Simulation summary

Ag2ZnIn2Se4S in Cm / GGA-PBEsol / atomic volume: 25.5 Å^3/atom
KLaTi2O6 in C2/m, +1% strain applied along the [010] axis / MACE-MPA-0 (machine-learned potential) / atomic volume: 17.3 Å^3/atom
ScGa2AlN4 in Pmm2 / rVV10 (remark: doubtful: it includes the strain energy of another functional's geometry) / ΔH_f: -1.03 eV/atom
MgCd2WN4 in I-42m, lattice parameters set to MgZn2WN4 values / GGA-PBEsol / calculated lowest direct bandgap: 2.699 eV
YRu2P2 in I4/mmm / BLYP+U / atomic volume: 16.7 Å^3/atom
Ti2Rh in I4/mmm, -2.4% equibiaxial strain in (001) / HISS (remark: without LO-TO splitting) / top zone-centre optical mode: 382 cm-1
AlGaSTe2 in Cc / r2SCAN meta-GGA (remark: doubtful: two programs disagree under PBEsol) / average Ga nearest-neighbor distance: 2.230 angstrom
Mo6IrPt in Pm-3 / DFT-LDA / N(E) within ~0.4 eV of E_F: 1.056 states/eV per atom / energy of mixing ΔE_mix (reference states: Mo3Ir and Mo3Pt, both in space group Pm-3n): 7.686 meV/atom
Ga2Al4P5As in P3m1 / GGA-PBEsol (remark: without LO-TO splitting) / top zone-centre optical mode: 466 cm-1
SrAl2O4 in Pnma, under 5 GPa / r2SCAN meta-GGA / cell length a: 9.141 angstrom / lattice parameter b: 2.886 angstrom / cell parameter along the c axis: 10.51 angstrom / density: 4.927 g cm⁻³ / mean nearest-neighbour distance: 1.985 angstrom / shortest Sr–neighbor distance in the first coordination shell: 2.409 angstrom
trigonal Se in P3121, under 2 GPa / r2SCAN+D3(BJ) (remark: without LO-TO splitting) / top zone-centre optical mode: 217 cm-1 [measured: Se (trigonal selenium, P3121) at ambient pressure: highest zone-centre phonon = 237 cm⁻¹ (single crystal, A1, Raman)]
B2NP in P-4m2 / GGA-PBEsol / bulk modulus B_0: 232 GPa
Rb2AlGaSiGe in Cm / PET-MAD-S 1.6 (machine-learned potential) / ΔH_f: -0.17 eV/atom
BaSnPbO3 in Cc / DFT-LDA (remark: doubtful: it includes the strain energy of another functional's geometry) / ΔH_f: -1.94 eV/atom
MgIr2Sn2 in P-3m1, -1.5% equibiaxial strain in (11-20) / optB88-vdW / calculated E_g: 0.00 eV
η-AuSn4 in Ccce, +0.8% equibiaxial strain in (001) / r2SCAN meta-GGA (remark: without LO-TO splitting) / top zone-centre optical mode: 133 cm-1